{"formula": "hydroxylated monoclinic HfO2(-111), with 2.3 terminal OH and 2.3 bridging OH per nm²", "case": "Si atom (bonded to 3 O and C, and to O of the surface) of intact adsorbed SiPh(OMe)3, coverage 0.76 per nm²", "xc": "PBEsol ΔSCF on r²SCAN+rVV10 geometries", "remark": "its lab check passed, but had no case like this", "binding energy Eb of the silicon 2p3/2 level with respect to the vacuum level of the surface without adsorbates (calibrated to one measured line) [eV]": 107.00}